First-principles data

HSE06 predicts that rutile-type MgH2 has a computed band gap of 4.85 eV.
PBE predicts that tetragonal CeRh2Ir (P4/mmm, #123) has a computed band gap of 0.00 eV.
r²SCAN+rVV10 predicts that rhombohedral Th3CO3Se (R3m, #160) has a computed band gap of 0.91 eV.
HSE06 gives tetragonal Ba2InO3Cl (P4/nmm, #129) a computed band gap of 3.40 eV.